Simulation summary

We ran PBEsol on randomly placed Ag atoms on Al sites in CuAl2 (space group I4/mcm) (6.2 per 100 lattice sites, or 9% of the Al sites) and found that its typical dNN(Ag–Ag) is 3.68 Å, its typical shortest Ag–Cu distance for each Ag atom is 2.66 Å, its typical shortest Ag–Al distance for each Ag atom is 2.65 Å, its typical dNN(Cu–Cu) is 2.37 Å, its typical shortest Cu–Al distance for each Cu atom is 2.53 Å and its typical dNN(Al–Al) is 2.72 Å.